First-principles data

HgZnS2 (P-6m2) / DFT (LDA) / E_form: -0.4 eV atom⁻¹
SbGaPAs (Pm) / DFT-PBE / volume: 26 A^3/atom
Sn₂ZnS₂Se (P3m1) / DFT-PBE / harmonic mean of the directional hole effective masses: 0.885 m₀
SnCSi₂O₈ (P3m1) / DFT-PBEsol / electron effective mass m*: 0.80 m₀